First-principles data

According to r2SCAN meta-GGA, the Ca-Mg-Ag compound Ca2MgAg2 [P4/mbm] has an average volume per atom of 25.8 Å^3/atom.
At the r2SCAN meta-GGA level, the Cr-Pd-Pt compound CrPd4Pt3 [Immm] shows an average volume per atom of 14.9 Å^3/atom.
According to r²SCAN+rVV10, C16H14O4S2 [P-1] has an average volume per atom of 10.1 Å^3/atom.
At the r2SCAN meta-GGA level, the Pd-Cu-Zn-Al compound PdCuZnAl [P4mm] shows an average volume per atom of 13.4 Å^3/atom.
According to r2SCAN meta-GGA, the La-Pd-In compound La2PdIn [P4/mmm] has an average volume per atom of 27.8 Å^3/atom.
At the r²SCAN+U level, francium uranium chloride (FrUCl6) [R-3m] shows an average volume per atom of 34.8 Å^3/atom.
At the r2SCAN meta-GGA level, TiNbAuAl [Pmmm] shows an average volume per atom of 16.6 Å^3/atom.
According to r2SCAN meta-GGA, the Zr-Nb-Fe compound ZrNbFe2 [Fm-3m] has an average volume per atom of 15.3 Å^3/atom.